Calculated properties

crystal & case & method & remark & mean distance from P to 3 P neighbours (for one of the defect's two P, 64-site cell, one k-point) [Å] & mean distance from P to 2 P neighbours (for the other of the defect's two P, 64-site cell, one k-point) [Å] \\
\hline
zinc-blende indium phosphide & P$_\text{In}$–P$_\text{In}$, defect charge -2, C1 point symmetry & RPBE at r2SCAN's lattice & further local modes may be missing & 2.196 & 2.203 \\